Computed values

Crystal; Space group; Functional; Computed bandgap energy [eV]
EuMg2As2; P-3m1, no. 164; r2SCAN; 0.00
CeAuBr6; C2/m; HSE06; 0.97